According to r2SCAN+rVV10, C11H11F3O4 (C2) has a ⟨V_Bader⟩(C) of 8.0 Å³, a ⟨V_Bader⟩(H) of 4.9 Å³, a ⟨V_Bader⟩(O) of 15.1 Å³ and a ⟨V_Bader⟩(F) of 15.4 Å³. At the DFT-r2SCAN level, Zn₃Cu₂Hf (P6₃/mmc, no. 194) shows a ⟨V_Bader⟩(Hf) of 14.3 Å³, a ⟨V_Bader⟩(Cu) of 14.9 Å³ and a ⟨V_Bader⟩(Zn) of 14.1 Å³. At the DFT-r2SCAN level, Sc5Ge2Te2 (Cmce) shows a ⟨V_Bader⟩(Sc) of 12.5 Å³, a ⟨V_Bader⟩(Ge) of 29.5 Å³ and a ⟨V_Bader⟩(Te) of 38.0 Å³. According to DFT-r2SCAN, PuBaO₂N (P4/mmm, no. 123) has a ⟨V_Bader⟩(Ba) of 23.9 Å³, a ⟨V_Bader⟩(Pu) of 14.8 Å³, a ⟨V_Bader⟩(O) of 14.1 Å³ and a ⟨V_Bader⟩(N) of 14.8 Å³.